Calculations on the (11-20) surface of CoCuO3 in R-3 (7.2 Å film) with r²SCAN (remark: doubtful: the cell isn't fully relaxed) yield a surface energy of 1.09 J/m2.
Calculations on the (101̄0) TaIrCo surface in P6₃/mmc, hexagonal (14.6 Å thick film) with r²SCAN yield a surface energy of 2.71 J/m2.